PBE run on cubic BaTiO3, -2% (111) biaxial strain finished: lattice parameter along the a axis = 3.991 Å, D_calc = 6.097 g/cm³, average distance from each atom to its closest neighbor = 2.155 Å, min. Ti–1NN distance = 1.995 Å, largest Ti–ligand distance in the first coordination shell = 1.995 Å, out-of-plane strain ε⊥ for the (111) orientation = 1.090 %; vs observed: unstrained BaTiO3 (cubic perovskite, Pm-3m): a = 4.012 Å (phase stable above 393 K), density 6 g/cm³
PBE run on HgZnSe2 [R3m] (remark: without LO-TO splitting) finished: highest optical phonon frequency at Γ = 207 cm^-1